Simulation summary

Mg2AsP7 (P1), -2% biaxial strain in the (001) plane by r2SCAN => cell volume per atom 19.6 Å^3/atom
B4As3N (P-43m) by r2SCAN => cell volume per atom 11.5 Å^3/atom